Simulation summary

1. Na2Mn3VO8 (R-3m): DFT (PBEsol) DOS near E_F (about ±0.4 eV) 0.505 states/eV per atom, near-E_F spin polarization 2.67 %, maximum local spin moment 2.697 μB
2. Mo2VReS8 (P-6m2), -2% biaxial strain in the (0001) plane: PBE+D3(BJ) DOS near E_F (about ±0.4 eV) 0.385 states/eV per atom, near-E_F spin polarization -3.43 %, strain-induced change in total energy 7.623 meV/atom, mean in-plane stress σ_∥ (positive = tensile) -3.967 GPa
3. NiCo2S4 (Fd-3m), -3.6% biaxial strain in the (110) plane: DFT (PBE) DOS near E_F (about ±0.4 eV) 0.498 states/eV per atom
4. SbB7N8 (P-6m2): PBE+D3 DOS near E_F (about ±0.4 eV) 0.111 states/eV per atom